Simulation summary

Calculations on KAlSe2 (space group I-42d) (at 2 GPa) with G0W0+BSE yield a BSE refractive index at 589 nm of 2.291.

With G0W0+BSE, we obtain for Ge2H12B2N2 (space group P21/c) (at 3 GPa) a BSE refractive index at 589 nm of 1.982.

Calculations on MgTl2CdF6 (space group P4/mmm) (at 3 GPa) with HSE06+BSE yield a BSE refractive index at 589 nm of 1.914.

With HSE06+BSE, we obtain for pyrite-type SiO2 (space group Pa-3) a BSE refractive index at 589 nm of 1.888. When SiO2 (amorphous, fused silica) is measured, the refractive index is 1.55 (at 200 nm).

With HSE06+BSE, we obtain for α-Si3N4 (+5.4% [0001]/[11-20] shear strain) a BSE refractive index at 589 nm of 2.100. When unstrained Si3N4 (α, P31c) is measured, the refractive index is 2.1 (single crystal).

With HSE06+BSE, we obtain for Na3BrI2 (space group Cm, No. 8) (Cm-ordered, unlike-pair fraction 50%) a BSE refractive index at 589 nm of 1.879.

Calculations on K2NiF4-type Ca2GeO4 (space group I4/mmm) with HSE06+BSE yield a BSE refractive index at 589 nm of 1.951.

Calculations on Ba2ZrGeO6 (space group P4/mmm, No. 123) (P4/mmm-ordered, unlike-pair fraction 67%) with HSE06+BSE yield a BSE refractive index at 589 nm of 2.142.

With G0W0+BSE, we obtain for CdAl2O4 (space group P-42m, No. 111) a BSE refractive index at 589 nm of 1.784.

With HSE06+BSE, we obtain for Ca2SnO4 (space group I4/mmm, No. 139) a BSE refractive index at 589 nm of 2.027.

Calculations on ScAgO2 (space group P3m1, No. 156) with HSE06+BSE yield a BSE refractive index at 589 nm of 2.376.

Calculations on HgAlBSnO6 (space group R3) with HSE06+BSE yield a BSE refractive index at 589 nm of 2.080.